Computed values

We ran DFT (PBE) on the cesium yttrium silver fluoride Cs₂YAgF₆ [Fm3̄m, No. 225] (+4.5% biaxial strain in the (110) plane) (remark: doubtful) and found that its hole mass (harmonic mean over directions) is 2.322 m_e. When vacancy-ordered double perovskite Cl₆Cs₂Te (-0.5% uniaxial strain along [110]) is calculated with GLLB-SC (remark: doubtful), the hole mass (harmonic mean over directions) is 2.327 m_e.